Simulation summary

Formula & Space group & System & Functional & Remark & Result \\
\hline
a-InGaZnO (In:Ga:Zn = 2:1:2) & - & In atom (neighbours O at 2.08, 2.13, 2.25 and 2.35 Å; nearest metal Zn at 3.19 Å; 2.1 Å from the defect) with the most spin in its sphere at an O vacancy (charge +1; the missing O was bonded to 3 In; nearest metals In at 2.1 Å, In at 2.2 Å, In at 2.6 Å, In at 3.3 Å and Zn at 3.5 Å) & HSE06 on r²SCAN geometries & a learned potential made the glass; this form is never the stable one in HSE06 & s-orbital spin population in the atom's PAW sphere 0.117 electrons; on-site p spin magnetisation within the PAW radius 0.079 electrons; n_d↑ − n_d↓ in the atom's PAW sphere 0.009 electrons \\
monoclinic HfO2 & P21/c & Li on Hf's site, charge -3, no free-carrier scattering, averaged over directions & r²SCAN + T-matrix and Boltzmann transport & this method missed its lab check on dopants that give free carriers; the defect's scattering is probably a little low; the host's anharmonic force constants fit less well than usual; rough, as an atom is too loosely held to be harmonic & κ_ph (T = 300 K, n_def = 1 × 10¹⁷ cm⁻³) 13.0 W/mK; phonon heat conductivity for 1 × 10¹⁸ defects per cubic centimetre at 300 K 13.0 W/mK; lattice thermal conductivity κ_l (300 K, 1e19 defects/cm³) 12.4 W/mK; κ_ph (T = 300 K, N_def = 1 × 10²⁰ cm⁻³) 9.33 W/mK; lattice thermal conductivity at 300 K for a defect concentration of 1 × 10²¹ cm⁻³ 4.28 W/mK \\
a-InGaZnO (In:Ga:Zn = 4:1:1) & - & O atom (bonded to 4 In at 2.15 to 2.55 Å), quenched sample no. 3, free of defects & HSE06 on r²SCAN geometries & such values missed their lab check; a learned potential made the glass; the sign means little, as η is near 1 & nuclear quadrupole coupling constant C_Q of ¹⁷O 1.76 MHz \\
isolated system of one neutral vanadium atom and one neutral rubidium atom & - & for the lowest-energy unrestricted determinant found & scalar-relativistic CCSD(T) & less sure, as one determinant describes the pair poorly; unlike r2SCAN's & excess of α over β electrons at an interatomic distance of 2 Å 4; excess of α over β electrons at an interatomic distance of 2.2 Å 4; excess of α over β electrons at an interatomic distance of 2.4 Å 4 \\
hydrogenated amorphous silicon carbonitride (SiCN:H) with 39% H (modelled as Si36N22C28H54) & - & reaction Si-CH3 + H2S → Si-SH + CH4 of one molecule with one Si-CH3 bond, at one 1.87 Å bond picked for a low transition state, with the attacked Si bonded to 1 N and 3 C, and the leaving C to 3 H and 1 Si at angles of 111°, 111° and 112° to the bond & PBE0-D3(BJ) on r²SCAN+rVV10 geometries & not checked against measurements; the glass is a bond-switching model & energy of the pre-reaction complex relative to the gas-phase molecule and the bare glass -0.35 eV \\
amorphous In-Ga oxide (In:Ga = 1:5) & - & O atom (neighbours Ga at 1.85 Å (which has 4 O), Ga at 1.87 Å (3 O), In at 2.14 Å (6 O); 2.6 Å from the defect) at an O vacancy (charge +1; the missing O was bonded to 3 Ga; nearest metals Ga at 1.5 Å, Ga at 2.4 Å, Ga at 2.7 Å, Ga at 2.8 Å and Ga at 3.1 Å) & HSE06 on r²SCAN geometries & not checked against measurements; a learned potential made the glass; it may ionize in a larger cell; this form is never the stable one in HSE06 & one-third of the trace of the ¹⁷O hyperfine tensor -130 MHz; ¹⁷O hyperfine principal value (smallest in magnitude) -119 MHz; principal ¹⁷O hyperfine coupling constant of intermediate magnitude -120 MHz; principal value of A(¹⁷O) with the largest magnitude -149 MHz \\
amorphous InGaZnO4 of low density (5.53 g/cm³) & - & Ga atom (bonded to 4 O at 1.82 to 1.86 Å), defect-free, quenched sample 3 & r2SCAN meta-GGA & such values missed their lab check; a learned potential made the glass & ⁷¹Ga NMR quadrupolar coupling parameter C_Q 22.1 MHz; asymmetry parameter η of the electric field gradient tensor 0.36 \\
model 4 of a 4H-SiC slab with SiO2-covered polar surfaces & - & O atom (bonded to 1 H at 1.00 Å and 2 Si at 1.75 to 1.78 Å; bonded to the added H; 0.9 Å into the amorphous SiO2 from the interface at the Si face (0001) of 4H-SiC) at a regular C-C bond with added H (charge +1; 0.2 Å into the 4H-SiC from the interface at the Si face (0001) of 4H-SiC) in a stack & PBEsol ΔSCF on HSE06 geometries & atoms' shifts narrowly missed their lab check; one small model of the interface; the passivant doesn't stay bonded at the defect & XPS binding-energy shift of O 1s from the same atom's defect-free value 2.98 eV; O 1s core-level shift in the initial-state approximation, with respect to the same atom in the absence of the defect 2.82 eV; final-state component of the O 1s CLS vs. the same atom in the defect-free cell 0.16 eV \\
fragmentation pathway [GeF3Cl]⁺ → GeF3 + [Cl]⁺ (gas phase) & - & - & ωB97M-V//ωB97X-D3(BJ) & not checked against measurements & dissociation energy at 0 K 4.28 eV \\
diamond-cubic Ge & Fd-3m & Mn on Ge's site, in its lowest form at each charge & HSE06 hybrid DFT & - & relaxation volume ΔV_rel of the 0 charge state 5.7 Å³; minimum dE_f/dε over defect orientations for biaxial tensile strain in the (001) plane, charge state 0 -67 meV/%; upper bound over defect orientations of the formation energy change per unit tensile biaxial strain in the (001) plane, defect charge 0 -17 meV/%; strain sensitivity of the defect formation energy under [110] uniaxial tensile stress, signed minimum over orientations (q = 0) -72 meV/%; rate of change of the formation energy with uniaxial-stress tensile strain along [110], q = 0, highest value over orientations 7 meV/% \\
the reaction CCH2CH2CH(O)CHC* + O* → CCH2CHCH(O)CHC* + OH* on Ru(0001) & - & - & harmonic transition-state theory on rev-vdW-DF2 & this method missed its lab check on barriers & base-10 logarithm of the per-site forward rate constant in s⁻¹ at 200 °C and unit coverages -8.3; base-10 logarithm of the per-site forward rate constant in s⁻¹ at 300 °C and unit coverages -4.5; base-10 logarithm of the per-site forward rate constant in s⁻¹ at 400 °C and unit coverages -1.8; log10 of the reverse reaction rate per site in s⁻¹ at unit coverages and 300 °C 4.0 \\
magnesium-doped wurtzite ZnO (16.7% of cation sites) & - & (0001)-oriented film at 0% biaxial strain, single Zn40Mg8O48 special quasirandom structure, monodomain & r²SCAN+rVV10 & - & clamped-ion contribution to the piezoelectric constant e33 -0.59 C/m2; e33 − e33^(0), with e33^(0) the clamped-ion term 1.96 C/m2; clamped-ion elastic constant C33 304 GPa \\
gas-phase reaction TiFCl3 → TiFCl2 + Cl & - & - & ωB97M(2)//PBE0-D3(BJ) & - & bond strength as the dissociation enthalpy at T = 298 K 378.5 kJ/mol \\
bare Mo(110) & - & ordered monolayer of the phosphonic acid C8H19O3P (R-PO(OH)2 → RPO3H* + ½ H2, R = octyl), 4.09 molecules per nm², 2 per cell & rev-vdW-DF2 & this kind of calculation missed its lab check; such tilts were far too large & average angle between the molecular tails and the surface normal 42.5 ° \\
one Cr atom on free-standing monolayer 1H-WSe2 with two Se vacancies, one in each face and as close as they can be & - & where it lands, in a periodic sheet of 79 atoms & r²SCAN+rVV10 & - & absolute HOMO level on the vacuum scale, atom side -4.60 eV; ε_LUMO relative to E_vac on the atom's side -3.89 eV \\
β-gallium sesquioxide & No. 12 & copper at the gallium position, 4i lattice site, nearest-neighbour shell of 6 O atoms, mean separation 2.00 Å & r²SCAN with HSE06 band edges & such peaks were too low in GaN; this method missed its lab check on levels & peak photon energy emitted if hole capture by the -1 charge state is radiative 1.83 eV \\
α-quartz SiO2 & P3221 & C on Si's site next to Sn on Si's site, charge 0, C1 symmetry, local vibrational mode: the 3rd highest of 5, in a phonon gap & r2SCAN meta-GGA & its lab check passed, but had no case like this; the structure may be metastable in r2SCAN & ν_harm 984 cm-1; harmonic vibrational wavenumber after ¹²C → ¹³C isotopic substitution of the defect's C 965 cm-1; harmonic vibrational frequency with ¹⁸O substituted for ¹⁶O at an O site 1.41 Å from the defect C atom 976 cm-1 \\
wurtzite aluminium nitride & - & silicon at the aluminum position, total magnetic moment 1 μB for q = 0 and 0 μB for q = -1 & HSE06 hybrid DFT & one charge is never the lowest (negative U); from an extrapolated curve; such values missed their lab check & energy released on relaxing charge state -1 from the equilibrium geometry of charge state 0 to its own 1.37 eV; Huang–Rhys factor in charge state -1, starting from the geometry of charge state 0 26 \\
monoclinic ZrO2(-111) ALD starting surface with 4.5 bridging hydroxyls (OH) per nm² & - & reaction O-H* + ZrCp(NMe2)3 → O-Zr(NMe2)3* + CpH (first ligand exchange), cell cross-section 1.33 nm² parallel to the surface & rev-vdW-DF2//r²SCAN+rVV10 & not checked against measurements; a more strongly bound state lies off this path & E_ads before reaction (negative = bound) -1.03 eV \\
the reaction Rh(CH2CHCH2)* → Rh* + CH2CHCH2* on Rh(211) & - & - & harmonic transition-state theory on rev-vdW-DF2 & this method missed its lab check on barriers; no saddle was found on the path & lg(k_fwd/s⁻¹) at 200 °C 12.5; lg(k_fwd/s⁻¹) at 300 °C 12.7; lg(k_fwd/s⁻¹) at 400 °C 12.9; log10 of the reverse reaction rate per site in s⁻¹ at unit coverages and 300 °C 11.6 \\
adlayer of ScCp on Sc/Si-terminated ScSi(010) (axes c < a < b) & - & 1.6 nm² of surface per periodic cell & optB88-vdW//rev-vdW-DF2 & not checked against measurements; the program warned about an electronic state & average formation energy per adsorbed species at 5.0 per square nanometre, referred to solid scandium and the gases CH4 and H2 4.06 eV \\
a-Ga-Zn-O (cation ratio Ga:Zn = 1:5) & - & O atom (bonded to 4 Zn at 1.94 to 2.06 Å), quenched sample no. 1, free of defects & r²SCAN with semicore states & such values missed their lab check; a learned potential made the glass & nuclear quadrupole coupling constant C_Q of ¹⁷O -2.74 MHz \\
amorphous In-Ga-Zn oxide (In:Ga:Zn = 4:2:3) & - & Ga atom (bonded to 4 O; 3.78 Å from the defect) at interstitial H (charge +1; as a hydroxyl; nearest metals Zn at 2.5 Å, In at 2.6 Å, Ga at 2.6 Å, In at 3.3 Å and Ga at 3.4 Å) & r2SCAN meta-GGA & such values missed their lab check; a learned potential made the glass; includes a lasting rearrangement of the glass & ⁷¹Ga NMR quadrupolar coupling parameter C_Q 13.5 MHz; asymmetry parameter η of the electric field gradient tensor 0.85 \\
Al0.67Sc0.33N:Ca (rock salt, 6.25 cation% Ca, 2.08% of N sites vacant for charge compensation) & - & σ = 0, single SQS configuration, Al29Sc16Ca3N47 & DFT-LDA & not checked against measurements & lattice constant a 4.231 Å \\
a single Mo adatom on two layers of pseudomorphic Ru on Cu(111) & - & - & DFT (PBEsol) & probably depends on the cell's size; the added element's arrangement is assumed & closest Ru separation at the diffusion saddle point (lowest-barrier hop) 2.40 Å; vertical distance above the clean surface's outermost atom at the saddle of the minimum-barrier hop 1.88 Å; Bader charge in the transition state (TS) of the easiest hop 0.52 e; unsigned Hirshfeld spin moment of the adatom in the transition state for the easiest hop 0.00 μ_B \\
the reaction Ti(CH3CH(CH3)O)N* → TiN* + CH3CH(CH3)O* on N/Ti-terminated TiN(100) & - & - & r²SCAN+rVV10//rev-vdW-DF2 & this method puts whole depositions too far uphill & energy change of the surface reaction, each species adsorbed on its own 1.30 eV \\
molecule of O2 occupying an interstice in an amorphous oxide of In and Ga in the atomic ratio 2:1 & - & site next to a void, relaxing at q = 0 to triplet O2 with no O–metal bonds, Fermi level at the CBM, referenced to gas-phase O2 & DD-PBE0 & a learned potential made the glass; not checked against measurements, and a related check on crystals missed; without dispersion; one site in one model; includes a lasting rearrangement of the glass & E^f (q = -2) 0.21 eV \\
CH3CH adsorbed on NiAl(110) exposing both Al and Ni atoms & - & - & rev-vdW-DF2 & - & net Bader charge of the adsorbate -0.88 e; ΔΦ_ads at an area of 0.94 nm² per adsorbate -0.31 eV; upper end of the adsorbate's harmonic vibrational spectrum 2985 cm-1 \\
polar orthorhombic (Pca21) Hf0.5Zr0.5O2 with Ca on 3.12% of the cation sites and compensating vacancies on 1.56% of the O sites & - & -1% biaxial strain relative to the polar phase's (001) plane, lowest-energy orientation for this phase, one Zr16Hf15CaO63 SQS cell & r²SCAN+rVV10 & - & mean net Bader charge of Ca 1.57 e; mean net Bader charge of Hf 2.73 e; mean net Bader charge of Zr 2.69 e; mean net Bader charge of O -1.36 e \\
gas-phase dissociation Al(CH2tBu)Cl2 → Al(CH2tBu)Cl + Cl & - & - & PBE0-D3(BJ)//ωB97X-D3(BJ) & not checked against measurements & BDE(0 K) 4.95 eV \\
6-cation-layer free-standing (10-10) slab of hexagonal wurtzite ZnO (P63mc) & - & double-sided adsorption, 3 H2O per side per (2×1) cell of 34 Å² & LDA on r²SCAN+rVV10 geometries & not checked against measurements; some molecules are loosely bound and turn easily; sensitive to the arrangement of H & magnitude of the vacuum potential step across the slab 0.01 eV \\
rhodium aluminide (RhAl) & No. 221 & randomly placed Al vacancies, 2.8 defects per 100 lattice sites, i.e. 6% of the Al sublattice & DFT (PBEsol) & - & shortest Al–Al distance 2.89 Å; shortest Al–Rh distance 2.49 Å; shortest Rh–Rh distance 2.90 Å \\